First-principles data

Within MACE-MPA-0+D3(BJ) (machine-learned potential), InF3 (space group Pm-3m) (-2% isotropic strain within the (110) plane) is found to have a lowest zone-center optical phonon frequency (negative if imaginary) of 87.19 1/cm.

SiGe (space group R3m) (+2.4% biaxial strain in the (0001) plane, other dimensions held) was studied in GFN1-xTB (tight binding), where its lowest zone-center optical phonon frequency (negative if imaginary) equals 78.90 1/cm.